r2SCAN meta-GGA gives antiperovskite Mn3NiN (Pm-3m) a compression modulus of 137 GPa. r2SCAN meta-GGA predicts that ZrRhBi (P63mc) has a compression modulus of 131 GPa. r2SCAN meta-GGA gives Ti4SiC3 MAX phase a compression modulus of 206 GPa. r2SCAN meta-GGA predicts that L12 Fe3Ga (#221) has a compression modulus of 175 GPa. r2SCAN meta-GGA gives YW2O6 (#26) a compression modulus of 188 GPa. r2SCAN meta-GGA predicts that CaSc2O4 (Fd-3m) has a compression modulus of 145 GPa. r2SCAN meta-GGA predicts that Mg4HfN4 (#215) has a compression modulus of 140 GPa. r²SCAN+rVV10 gives LaAsSe (#62) a compression modulus of 68 GPa.